According to PBEsol on r2SCAN+rVV10 geometries, a (100) superlattice of rutile TiO2 and GeO2 (2 and 1 cation planes in turn, stress-free, space group Pnnm, the ideal rutile cell's axes) (remark: this method missed its lab check) has a high-frequency dielectric constant along a of 5.94, an ε^∞_bb of 5.95 and a high-frequency dielectric constant along c of 7.50.
According to r²SCAN, an O atom (bonded to 3 In and 1 Zn; to 3 In without the defect; 2.54 Å from the defect) at an O vacancy holding one H (charge +1; as H on metal; the missing O was bonded to 1 In, 1 Ga and 1 Zn; nearest metals Ga at 2.0 Å, Zn at 2.0 Å, In at 2.2 Å, In at 3.2 Å and In at 3.3 Å) in amorphous oxide with a metal composition of In:Ga:Zn = 4:2:3 (remark: such values missed their lab check; a learned potential made the glass; includes a lasting rearrangement of the glass) has a ¹⁷O quadrupole coupling constant (C_Q) of -1.98 MHz and an EFG tensor asymmetry of 0.78.